DFT results

## tetragonal AlInAs₂(001) [zincblende (100)]/cubic CuI(100) heterojunction, fit 2
r2SCAN+rVV10 with HSE06 band edges results
remark: not checked against measurements
VBM of AlInAs₂ relative to CuI: 0.51 eV
CBM of AlInAs₂ relative to CuI: -0.64 eV

## rhombohedral Al₂O₃(01-12)/ε-ZnO₂H₂(001) heterojunction
r2SCAN+rVV10 with HSE06 band edges results
VBM of Al₂O₃ relative to ZnO₂H₂: 0.75 eV
CBM of Al₂O₃ relative to ZnO₂H₂: 4.02 eV

## P-4m2 InGaP2(112) [zincblende (110)] on I-42d AgInS2(110), fit 2
r2SCAN+rVV10 with HSE06 band edges results
remark: not checked against measurements
VBM of InGaP₂ relative to AgInS₂: 0.47 eV
CBM of InGaP₂ relative to AgInS₂: 0.80 eV

## monoclinic Sb₂AsS₂(20-1)/cubic ZnSe(110) heterojunction
r2SCAN+rVV10 with HSE06 band edges results
VBM of Sb₂AsS₂ relative to ZnSe: 1.82 eV
CBM of Sb₂AsS₂ relative to ZnSe: 0.08 eV

## trigonal Si₃N₄(10-10)/hexagonal GaN(11-20) heterojunction
r2SCAN+rVV10 with HSE06 band edges results
VBM of Si₃N₄ relative to GaN: 0.39 eV
CBM of Si₃N₄ relative to GaN: 3.33 eV
lab value: the interface of GaN with Si3N4: valence band offset = 0.4 eV (Si3N4's edge is the higher, (0001) face, type II alignment, on GaN (0001), photoemission); the interface of GaN with Si3N4 (amorphous): conduction band offset = 2.3 eV (Si3N4's edge is the higher, approximate, nominal SiN, LPCVD film)

## tetragonal AgInSe₂(110)/tetragonal AlInAs₂(112) [zincblende (110)] heterojunction, fit 2
hybrid DFT (HSE06) results
remark: not checked against measurements
VBM of AgInSe₂ relative to AlInAs₂: -0.43 eV
CBM of AgInSe₂ relative to AlInAs₂: -0.96 eV

## tetragonal BaWO₄(101)/TiO₂(101) [I4₁/amd] heterojunction
r2SCAN+rVV10 with HSE06 band edges results
VBM of BaWO₄ relative to TiO₂: -0.74 eV
CBM of BaWO₄ relative to TiO₂: 1.88 eV

## Fm-3m ZrO2(111) on P63mc InN(0001)A
r2SCAN+rVV10 with HSE06 band edges results
VBM of ZrO₂ relative to InN: -2.40 eV
CBM of ZrO₂ relative to InN: 1.91 eV

## cubic HfO₂(110)/zinc-blende AlSb(110) heterojunction
r2SCAN+rVV10 with HSE06 band edges results
VBM of HfO₂ relative to AlSb: -4.10 eV
CBM of HfO₂ relative to AlSb: -0.22 eV

## cubic InP(111)B/TiSi2-type RuAl₂(001) heterojunction
r2SCAN+rVV10 with HSE06 band edges results
VBM of InP relative to RuAl₂: -0.74 eV
CBM of InP relative to RuAl₂: 0.05 eV

## cubic Y₂O₃(110)/tetragonal AlInAs₂(112) [zincblende (110)] heterojunction
r2SCAN+rVV10 with HSE06 band edges results
VBM of Y₂O₃ relative to AlInAs₂: -2.39 eV
CBM of Y₂O₃ relative to AlInAs₂: 1.89 eV

## cubic GaP(110)/cubic Ca₃SnO(110) heterojunction
r2SCAN+rVV10 with HSE06 band edges results
VBM of GaP relative to Ca₃SnO: -1.84 eV
CBM of GaP relative to Ca₃SnO: 0.13 eV